Calculated properties

orthorhombic LaInO3 (100)/cubic Ge (110) by r2SCAN+rVV10 with HSE06 band edges → valence-band offset (LaInO3 minus Ge) -2.76 eV, conduction-band offset (LaInO3 minus Ge) 0.916 eV
monoclinic ZrSe3 (001)/orthorhombic Si2N2O (100), lattice match 2 by r2SCAN+rVV10 with HSE06 band edges → valence-band offset (ZrSe3 minus Si2N2O) 1.95 eV, conduction-band offset (ZrSe3 minus Si2N2O) -3.76 eV
trigonal GeO2 (10-10)/SiO2 (101) (P4_12_12), lattice match 2 by r2SCAN+rVV10 with HSE06 band edges → valence-band offset (GeO2 minus SiO2) -0.0698 eV, conduction-band offset (GeO2 minus SiO2) -2.19 eV
cubic Rb3AuO (110)/tetragonal CuGaS2 (110) by r2SCAN+rVV10 with HSE06 band edges → valence-band offset (Rb3AuO minus CuGaS2) 1.46 eV, conduction-band offset (Rb3AuO minus CuGaS2) 0.248 eV
hexagonal MoSe2 (0001)/rhombohedral Al4C3 (0001) by r2SCAN+rVV10 with HSE06 band edges → valence-band offset (MoSe2 minus Al4C3) -0.602 eV, conduction-band offset (MoSe2 minus Al4C3) -1.34 eV
rhombohedral KPrTe2 (0001)/cubic GaAs (111)B, lattice match 2 by r2SCAN+rVV10 with HSE06 band edges (remark: 4f levels left out) → valence-band offset (KPrTe2 minus GaAs) -0.497 eV, conduction-band offset (KPrTe2 minus GaAs) -0.202 eV
cubic AgBr (100)/zircon-type ZrSiO4 (110) by r2SCAN+rVV10 with HSE06 band edges → valence-band offset (AgBr minus ZrSiO4) 2.83 eV, conduction-band offset (AgBr minus ZrSiO4) -1.72 eV
rhombohedral CrBr3 (0001)/rhombohedral NiBr2 (0001) by r2SCAN+rVV10 with HSE06 band edges → valence-band offset (CrBr3 minus NiBr2) -0.281 eV, conduction-band offset (CrBr3 minus NiBr2) -0.561 eV
orthorhombic TcP3 (100)/orthorhombic AlGaN2 (010) [wurtzite (10-10)], lattice match 3 by r2SCAN+rVV10 with HSE06 band edges → valence-band offset (TcP3 minus AlGaN2) 1.92 eV, conduction-band offset (TcP3 minus AlGaN2) -1.52 eV
Fm-3m SrO(100) on Pnma Sr3GeO(010) by r2SCAN+rVV10 with HSE06 band edges → valence-band offset (SrO minus Sr3GeO) -3.40 eV, conduction-band offset (SrO minus Sr3GeO) 0.713 eV
monoclinic Gd3BiO3 (100)/cubic IrP3 (110) by r2SCAN+rVV10 with HSE06 band edges (remark: 4f levels left out) → valence-band offset (Gd3BiO3 minus IrP3) 0.388 eV, conduction-band offset (Gd3BiO3 minus IrP3) 0.313 eV
Pnnm In4Te3(010) on I-43d Th3P4(110) by r2SCAN+rVV10 with HSE06 band edges → valence-band offset (In4Te3 minus Th3P4) 0.674 eV, conduction-band offset (In4Te3 minus Th3P4) 0.595 eV